Computed values

| Formula | Space group | Case | Method | Remark | Energy of substitution [eV] |
|---|---|---|---|---|---|
| trigonal In5BN6 | P31m, trigonal | tin substitutional on indium (SnIn) (site 2 of 2), substitution level 1/15 | PET-OMAD-S (machine-learned potential) | - | 0.20 |
| trigonal Co2NiSi6 | P-3m1, trigonal | gallium substitutional on silicon (GaSi) (next to 4 Co), substitution level 1/24 | SevenNet-l3i5 (machine-learned potential) | - | 0.55 |
| InGaAlAs3 | P1 | Hg substituting for Al (site 1 of 2), 1 in 4 | DFT (LDA) | doubtful: it includes the strain energy of another functional's geometry | 1.76 |
| hexagonal TlScS2 | P63/mmc, hexagonal | cadmium substitutional on scandium (CdSc), +1% biaxial strain in the (0001) plane, 1/8 doping | DFT-PBEsol | - | 4.54 |
| Sr3Sn2O7 | Cmcm | Sb substituting for Sn, 1 in 4 | BLYP | - | 1.17 |
| Cs2PbO3 | Cmc21 | Sb substituting for Pb, 1 in 6 | vdW-DF2 | doubtful: it includes the strain energy of another functional's geometry | -1.26 |
| CdZnTe2 | R3m | Ag substituting for Zn, 1 in 7 | PET-OMAD-S (machine-learned potential) | - | 0.92 |
| W3MoO12 | Pmm2 | Ta substituting for W (site 2 of 2), 1 in 6 | rVV10 | doubtful: it includes the strain energy of another functional's geometry | -0.81 |
| tetragonal FeCu4Al5 | P4/mmm, tetragonal | cobalt substitutional on iron (CoFe), substitution level 1/4 | PET-OMat-S (machine-learned potential) | - | -0.36 |
| rhombohedral ordered In0.5Ga0.5S | R3m, rhombohedral | lead substitutional on indium (PbIn), substitution level 1/7 | PBE+D3(BJ) | - | 1.62 |
| monoclinic Al7P2As2Sb3 | Cm, monoclinic | selenium substitutional on arsenic (SeAs) (site 1 of 2), substitution level 1/6 | DFT-PBE | doubtful: it includes the strain energy of another functional's geometry | 0.31 |
| cubic KCd13 | Fm-3c, cubic | indium substitutional on cadmium (InCd) (12-fold site), substitution level 1/26 | DFT-PBE | doubtful: it includes the strain energy of another functional's geometry | 0.33 |
| hexagonal ordered AlSe0.5S0.5 | P-6m2, hexagonal | phosphorus substitutional on selenium (PSe), substitution level 1/18 | PBE+D3(BJ) | - | 1.80 |
| hexagonal gallium monophosphide | - | mercury substitutional on gallium (HgGa), substitution level 1/18 | PET-MAD-S 1.6 (machine-learned potential) | - | 1.79 |
| orthorhombic ordered Zr0.5Ti0.5Si2 | Amm2, orthorhombic | hafnium substitutional on titanium (HfTi), substitution level 1/5 | r²SCAN+SOC | doubtful: it includes the strain energy of another functional's geometry | 0.03 |
| rhombohedral ordered Mg0.75Zn0.25O | R-3m, rhombohedral | nitrogen substitutional on oxygen (NO) (next to 6 Mg), substitution level 1/36 | DFT-PBE | - | 5.87 |
| trigonal strontium digermanide | - | barium substitutional on strontium (BaSr), substitution level 1/9 | PET-MAD-S 1.6 (machine-learned potential) | - | -0.05 |
| rhombohedral indium monoarsenide (InAs) | R-3m, rhombohedral | iron substitutional on indium (FeIn), +0.8% biaxial strain in the (111) plane, 1/16 doping | DFT-PBEsol | - | 0.30 |
| rhombohedral carborundum (SiC) | R-3m, rhombohedral | phosphorus substitutional on silicon (PSi), substitution level 1/14 | WC | doubtful: it includes the strain energy of another functional's geometry | 0.75 |
| trigonal Y2CH2 | P-3m1, trigonal | silicon substitutional on carbon (SiC), substitution level 1/6 | PET-MAD-S 1.6 (machine-learned potential) | - | 0.96 |
| hexagonal VMoN2 | P63/mmc, hexagonal | tungsten substitutional on vanadium (W_{V}), substitution level 1/8 | r²SCAN+rVV10 | - | 1.64 |
| orthorhombic ordered Hf0.5Ti0.5Si2 | F222, orthorhombic | magnesium substitutional on titanium (MgTi), substitution level 1/6 | DFT-PBE | - | 2.58 |
| ScInN2 | Pmn21 | C substituting for N (next to 1 In and 3 Sc), 1 in 16 | DFT-PBEsol | - | 4.36 |
| Mg3Zn2O5 | C2/m | Li substituting for Zn, 1 in 6 | PET-OMAD-S (machine-learned potential) | - | -1.10 |
| YPtSb | F-43m | Sn substituting for Sb, 1 in 8 | DFT-PBE | - | 0.38 |
| trigonal Al3BAs4 | P3m1, trigonal | carbon substitutional on arsenic (CAs) (site 4 of 4), substitution level 1/16 | MACE-MPA-0 (machine-learned potential) | - | 1.44 |
| monoclinic SnPtSe4 | P2/m, monoclinic | bismuth substitutional on selenium (BiSe) (next to 1 Pt and 2 Sn), substitution level 1/16 | DFT-PBEsol | doubtful: it includes the strain energy of another functional's geometry | 0.97 |
| Ge4Si3 | Cm | Sn substituting for Ge (site 4 of 8), 1 in 24 | PET-MAD-S 1.6 (machine-learned potential) | - | 0.45 |
| K2SnCl6 | P21/c | Na substituting for K, 1 in 8 | DFT-PBEsol | - | 0.65 |
| hexagonal diamond Sn | P63/mmc | P substituting for Sn, 1 in 36 | PET-MAD-S 1.6 (machine-learned potential) | - | 0.44 |
| trigonal ordered CdS0.5Se0.5 | P3m1, trigonal | aluminum substitutional on cadmium (AlCd) (site 3 of 6), substitution level 1/18 | DFT-PBEsol | - | -0.02 |
| CaCuP | P63/mmc | Hg substituting for Cu, 1 in 8 | r²SCAN+SOC | doubtful: it includes the strain energy of another functional's geometry | 1.46 |